{"formula": "TaNb2BiO10", "sg": "No. 38", "case": "neutral antisite Ta on the Nb sublattice (site 2 of 2), 28-atom cell, from the pure elements", "xc": "SevenNet-0 (machine-learned potential)", "ΔEf [eV]": -1.1}
{"formula": "FeCoTe2(100) surface", "sg": "No. 44", "case": "5.9 Å film", "xc": "DFT-PBEsol", "electron work function [eV]": 4.6}